{"compound": "ordered Zn₀.₅Cd₀.₅Te", "space_group": "P3m1", "system": "uniaxial [11-20] strain of -2.25%, laterally clamped", "method": "DFT (PBE)", "average nearest-neighbor distance ⟨dNN⟩ [Å]": 2.732, "minimum first-shell distance around Zn [Å]": 2.666, "maximum first-shell Zn–neighbour separation r_max [Å]": 2.724}
{"compound": "HfNF", "space_group": "F-43m", "system": "-1.2% [111] uniaxial strain", "method": "DFT (LDA)", "cell volume per atom [Å³ per atom]": 10.8}
{"compound": "NiAl2", "space_group": "Immm", "method": "DFT (PBEsol)", "cell volume per atom [Å³ per atom]": 13.2}
{"compound": "InScO3", "space_group": "P3m1", "method": "PBE+D3(BJ)", "crystal density [g/cm³]": 5.299, "average nearest-neighbor distance ⟨dNN⟩ [Å]": 2.065, "unit cell dimension a [Å]": 3.403, "length of lattice vector c [Å]": 6.493, "average distance from the In site to its 4 nearest neighbors [Å]": 2.055}
{"compound": "wurtzite MgO", "space_group": "P63mc", "system": "+1.8% shear strain between [1-100] and [0001]", "method": "r2SCAN+D4", "calculated minimum direct band gap [eV]": 4.245, "experiment": "unstrained MgO (rocksalt, Fm-3m): band gap 7.77 eV (300 K)"}
{"compound": "MgCd4Se2Te3", "space_group": "I-4m2", "system": "+0.75% uniaxial strain along [110]", "method": "mBJ", "calculated minimum direct band gap [eV]": 1.915}
{"compound": "Sb₂SeTe₂", "system": "2D sheet, biaxially strained in plane by +1.5%", "method": "PET-OMat-S (machine-learned potential)", "remark": "without LO-TO splitting", "highest optical phonon frequency at Γ [1/cm]": 167}
{"compound": "ordered Ta₀.₅Nb₀.₅N", "space_group": "C2", "system": "(010)-plane biaxial strain: +1%", "method": "DFT (PBE)", "cell volume per atom [Å³ per atom]": 11.7}
{"compound": "Cu₂NF", "space_group": "P-4m2", "method": "DFT (PBE)", "cell volume per atom [Å³ per atom]": 12.1}
{"compound": "Hf₂Ag", "space_group": "I4/mmm", "system": "under 6 GPa pressure", "method": "DFT (PBEsol)", "volume change [%]": -4.259}
{"compound": "Li₃Ag", "space_group": "P6₃/mmc", "method": "DFT (PBE)", "mean density of states in a window of roughly ±0.2 eV centred on EF [states/eV per atom]": 0.370}
{"compound": "SnSi₂", "space_group": "Fm-3m", "method": "DFT (PBEsol)", "cell volume per atom [Å³ per atom]": 22.5}
{"compound": "GeCr₂SiTe₆", "space_group": "R3", "system": "under +1.5% shear between [1-100] and [11-20]", "method": "rVV10", "average nearest-neighbor distance ⟨dNN⟩ [Å]": 2.596, "minimum first-shell distance around Ge [Å]": 2.369, "maximum first-shell Ge–neighbour separation r_max [Å]": 2.661}
{"compound": "CoCu₂Al", "space_group": "P2/m", "method": "DFT (LDA)", "calculated band gap Eg [eV]": 0.00}
{"compound": "Sc₂YAlN₄", "space_group": "Cm", "method": "r2SCAN+D3(BJ)-ATM", "cell volume per atom [Å³ per atom]": 11.5}
{"compound": "TaSiC₂", "space_group": "P6₃mc", "system": "(0001)-plane biaxial strain: +2.4%", "method": "DFT (PBEsol)", "mean density of states in a window of roughly ±0.2 eV centred on EF [states/eV per atom]": 0.335, "strain energy [meV atom⁻¹]": 16.81, "mean biaxial stress (tension positive) [GPa]": 9.245}